DFT results

Q: What does PBEsol give for Al2GeTe [I-42d]?
A: The elastic stiffness constant C13 is 40.25 GPa, the elastic stiffness constant C33 is 82.48 GPa, the elastic stiffness constant C44 is 36.50 GPa, the Poisson's ratio (Hill) is 0.273, the polycrystalline longitudinal elastic wave velocity v_l is 4.815 km s⁻¹ and the shear sound speed (polycrystalline) is 2.689 km s⁻¹.

Q: What does BLYP give for KBrF2 [P63/mmc]?
A: The elastic stiffness constant C13 is 14.67 GPa, the elastic stiffness constant C33 is 36.16 GPa, the elastic stiffness constant C44 is 1.26 GPa and the Poisson's ratio (Hill) is 0.407.

Task: estimate the optPBE-vdW result for LiThNTe [R-3m].
Answer: elastic stiffness constant C13 35.54 GPa, elastic stiffness constant C33 112.6 GPa, elastic stiffness constant C44 39.94 GPa, Poisson's ratio (Hill) 0.260, polycrystalline longitudinal elastic wave velocity v_l 4.005 km s⁻¹ and shear sound speed (polycrystalline) 2.281 km s⁻¹

Task: estimate the rVV10 result for Ta2Re2S7Se [P3m1].
Answer: elastic stiffness constant C13 13.75 GPa, elastic stiffness constant C33 62.11 GPa, elastic stiffness constant C44 10.31 GPa, highest spin moment of any atom 0.311 μ_B and Poisson's ratio (Hill) 0.321

Task: estimate the PBEsol result for Sr4SSe3 [P4/mmm].
Answer: elastic stiffness constant C13 15.46 GPa, elastic stiffness constant C33 110.3 GPa, elastic stiffness constant C44 22.35 GPa, Poisson's ratio (Hill) 0.234, polycrystalline longitudinal elastic wave velocity v_l 4.450 km s⁻¹ and shear sound speed (polycrystalline) 2.622 km s⁻¹

Q: What does PBEsol give for SrPb2Te3 [P-3m1]?
A: The elastic stiffness constant C13 is 32.94 GPa, the elastic stiffness constant C33 is 60.72 GPa, the elastic stiffness constant C44 is 38.36 GPa, the Poisson's ratio (Hill) is 0.262, the polycrystalline longitudinal elastic wave velocity v_l is 3.204 km s⁻¹ and the shear sound speed (polycrystalline) is 1.820 km s⁻¹.

Task: estimate the PBEsol result for Mg2Y [I4/mmm].
Answer: elastic stiffness constant C13 33.98 GPa, elastic stiffness constant C33 54.31 GPa, elastic stiffness constant C44 41.86 GPa, Poisson's ratio (Hill) 0.249, polycrystalline longitudinal elastic wave velocity v_l 4.913 km s⁻¹ and shear sound speed (polycrystalline) 2.840 km s⁻¹

Q: What does PBEsol give for CsScC2S6 [R-3]?
A: The elastic stiffness constant C13 is 17.59 GPa, the elastic stiffness constant C33 is 34.68 GPa, the elastic stiffness constant C44 is 5.16 GPa, the Poisson's ratio (Hill) is 0.343, the polycrystalline longitudinal elastic wave velocity v_l is 3.751 km s⁻¹ and the shear sound speed (polycrystalline) is 1.833 km s⁻¹.

Task: estimate the PBEsol result for HfAuAg2 [I4/mmm].
Answer: elastic stiffness constant C13 128.0 GPa, elastic stiffness constant C33 171.8 GPa, elastic stiffness constant C44 74.20 GPa, direction-averaged ω_p 4.511 eV, free-carrier plasma energy in the ab plane 5.020 eV and c-axis Drude plasma frequency 3.261 eV

Q: What does PBEsol give for Cu2NiSn [P4/mmm]?
A: The elastic stiffness constant C13 is 120.3 GPa, the elastic stiffness constant C33 is 208.9 GPa, the elastic stiffness constant C44 is 66.31 GPa, the direction-averaged ω_p is 7.045 eV, the free-carrier plasma energy in the ab plane is 7.397 eV and the c-axis Drude plasma frequency is 6.283 eV.

Task: estimate the r2SCAN result for NbGe2 [I4/mmm].
Answer: elastic stiffness constant C13 75.98 GPa, elastic stiffness constant C33 336.3 GPa, elastic stiffness constant C44 156.7 GPa, Poisson's ratio (Hill) 0.177, polycrystalline longitudinal elastic wave velocity v_l 6.277 km s⁻¹ and shear sound speed (polycrystalline) 3.933 km s⁻¹

Q: What does PBEsol give for Sn3Si3N8 [R-3m]?
A: The elastic stiffness constant C13 is 96.23 GPa, the elastic stiffness constant C33 is 516.5 GPa, the elastic stiffness constant C44 is 124.2 GPa, the Poisson's ratio (Hill) is 0.247, the empirical Vickers hardness estimate is 20.79 GPa and the polycrystalline longitudinal elastic wave velocity v_l is 8.150 km s⁻¹.

Q: What does LDA+U give for SrCoO6Br [P312]?
A: The elastic stiffness constant C13 is 71.42 GPa, the elastic stiffness constant C33 is 161.6 GPa, the elastic stiffness constant C44 is 54.19 GPa, the Poisson's ratio (Hill) is 0.297, the polycrystalline longitudinal elastic wave velocity v_l is 6.460 km s⁻¹ and the shear sound speed (polycrystalline) is 3.470 km s⁻¹.

Task: estimate the BEEF-vdW result for AuGeP [R3m].
Answer: elastic stiffness constant C13 29.38 GPa, elastic stiffness constant C33 277.7 GPa, elastic stiffness constant C44 14.10 GPa, Poisson's ratio (Hill) 0.285, polycrystalline longitudinal elastic wave velocity v_l 3.819 km s⁻¹ and shear sound speed (polycrystalline) 2.093 km s⁻¹

Task: estimate the PBEsol result for MgMnSn [P4/nmm].
Answer: elastic stiffness constant C13 32.70 GPa, elastic stiffness constant C33 135.2 GPa, elastic stiffness constant C44 14.47 GPa, highest spin moment of any atom 2.557 μ_B, Poisson's ratio (Hill) 0.289 and polycrystalline longitudinal elastic wave velocity v_l 4.162 km s⁻¹

Q: What does PBEsol give for HfPtNi2 [P4/mmm]?
A: The elastic stiffness constant C13 is 159.4 GPa, the elastic stiffness constant C33 is 310.0 GPa, the elastic stiffness constant C44 is 128.8 GPa, the Poisson's ratio (Hill) is 0.299, the polycrystalline longitudinal elastic wave velocity v_l is 4.890 km s⁻¹ and the shear sound speed (polycrystalline) is 2.619 km s⁻¹.

Task: estimate the HSE06 result for FrScTe2 [P63/mmc].
Answer: elastic stiffness constant C13 18.47 GPa, elastic stiffness constant C33 63.32 GPa, elastic stiffness constant C44 18.59 GPa, Poisson's ratio (Hill) 0.256, polycrystalline longitudinal elastic wave velocity v_l 3.045 km s⁻¹ and shear sound speed (polycrystalline) 1.745 km s⁻¹

Task: estimate the PBEsol result for SnMoO4 [I41md] (remark: not the ground state).
Answer: elastic stiffness constant C13 162.0 GPa, elastic stiffness constant C33 430.6 GPa, elastic stiffness constant C44 95.49 GPa, highest spin moment of any atom 1.152 μ_B, Poisson's ratio (Hill) 0.317 and polycrystalline longitudinal elastic wave velocity v_l 7.167 km s⁻¹

Q: What does PBEsol give for NiVF6 [R-3] (remark: not the ground state)?
A: The elastic stiffness constant C13 is 24.17 GPa, the elastic stiffness constant C33 is 97.38 GPa, the elastic stiffness constant C44 is 48.26 GPa, the highest spin moment of any atom is 1.643 μ_B, the Poisson's ratio (Hill) is 0.067 and the polycrystalline longitudinal elastic wave velocity v_l is 4.313 km s⁻¹.

Q: What does PBEsol give for Ba4MgTe5 [R-3m]?
A: The elastic stiffness constant C13 is 27.01 GPa, the elastic stiffness constant C33 is 51.75 GPa, the elastic stiffness constant C44 is 25.21 GPa, the Poisson's ratio (Hill) is 0.300, the polycrystalline longitudinal elastic wave velocity v_l is 3.256 km s⁻¹ and the shear sound speed (polycrystalline) is 1.741 km s⁻¹.

Q: What does HSE06 give for BaSrSe2O6 [R-3]?
A: The elastic stiffness constant C13 is 37.26 GPa, the elastic stiffness constant C33 is 40.80 GPa, the elastic stiffness constant C44 is 19.79 GPa, the Poisson's ratio (Hill) is 0.318, the polycrystalline longitudinal elastic wave velocity v_l is 4.044 km s⁻¹ and the shear sound speed (polycrystalline) is 2.091 km s⁻¹.

Task: estimate the PBEsol result for Pb4CdSnTe6 [P-3m1].
Answer: elastic stiffness constant C13 36.90 GPa, elastic stiffness constant C33 66.35 GPa, elastic stiffness constant C44 27.65 GPa, Poisson's ratio (Hill) 0.304, polycrystalline longitudinal elastic wave velocity v_l 3.076 km s⁻¹ and shear sound speed (polycrystalline) 1.631 km s⁻¹

Q: What does PBEsol+D3 give for Sr2SiO4 [I4/mmm]?
A: The elastic stiffness constant C13 is 92.76 GPa, the elastic stiffness constant C33 is 284.5 GPa, the elastic stiffness constant C44 is 79.50 GPa, the Poisson's ratio (Hill) is 0.245, the polycrystalline longitudinal elastic wave velocity v_l is 7.148 km s⁻¹ and the shear sound speed (polycrystalline) is 4.156 km s⁻¹.

Q: What does PBEsol give for CaPtWO6 [P312]?
A: The elastic stiffness constant C13 is 76.10 GPa, the elastic stiffness constant C33 is 106.1 GPa, the elastic stiffness constant C44 is 44.10 GPa, the Poisson's ratio (Hill) is 0.322, the polycrystalline longitudinal elastic wave velocity v_l is 4.735 km s⁻¹ and the shear sound speed (polycrystalline) is 2.428 km s⁻¹.